DFT results

| Compound | Space group | Theory | Magnetic moment [μB/atom] |
|---|---|---|---|
| monoclinic ordered CoSb₀.₅As₂.₅ | C2/m, no. 12 | GGA-PBE | 0.0 |